DFT results

DFT-LDA gives B2 CoAl [Pm-3m] an energy of formation of -0.7 eV/atom. Experiment gives it a formation enthalpy of -110.5 kJ/mol (cubic, 298 K).

BLYP gives Ba2BiTaO6 [C2/m] a volume of 17 Å³/atom.

DFT-LDA gives cubic potassium thallium chromium fluoride KTlCr$_{2}$F$_{6}$ [Fm$\bar{3}$m] a largest spin moment on one atom of 3.165 μB.

PBE+D3(BJ) gives trigonal AgGaSeTe [P3m1] an energy of formation of 0.0 eV/atom.